| Crystal | Symmetry | Case | Theory | Calculated band gap E_g [eV] |
|---|---|---|---|---|
| Ge2Y2Te5 | No. 164 | +0.75% biaxial strain in the (0001) plane | r²SCAN+rVV10 | 1.00 |